compound, space group, system, functional, average outward relaxation of the first-neighbor shell around the defect [Å], greatest distance moved by any host atom [Å]
LiRh2Si2, P4/mbm, "neutral Rh vacancy, 30-atom cell", DFT-r2SCAN, -0.019, 0.087
SnGe3, P63mc, "neutral Ge vacancy (next to 3 Ge and 1 Sn), 32-atom cell", DFT-PBEsol, -0.517, 2.015
Al5GaAsP5, "Pmm2, #25", "P_Al[0] defect (next to 4 P), 24-atom supercell", DFT-PBE, 0.034, 0.054
Ga2InScO6, "R3, #146", "V_Sc[0] defect, 40-atom supercell", DFT-PBEsol, 0.148, 0.209
W4S7Se, "P3m1, #156", "S_Se[0] defect, 48-atom supercell", PBE+D3(BJ), -0.022, 0.022
VCoSi, F-43m, "neutral Si-on-V antisite, 24-atom cell", DFT-PBE, 0.006, 0.006
2H-GaS, -, "V_Ga[0] defect, 32-atom supercell", PBE+D3(BJ), 0.030, 0.912
InAlPSb, R3m, "neutral Al vacancy, 28-atom cell", DFT-r2SCAN, -0.311, 0.375
GeSi3O8, "P2/m, #10", "V_Si[0] defect (site 1 of 2), 48-atom supercell", DFT-PBEsol, 0.133, 0.168
Al4C3, "C2/m, #12", "V_Al[0] defect (site 2 of 2), 28-atom supercell at +1.2% (11-20) epitaxial strain", DFT-PBE, 0.177, 0.287
Sc2YN3, "P-3m1, #164", "V_Y[0] defect, 36-atom supercell", DFT-PBEsol, 0.171, 0.174
TiRuO4, P-421m, "neutral O vacancy (next to 2 Ru and 1 Ti), 24-atom cell", DFT-PBE, 0.209, 0.303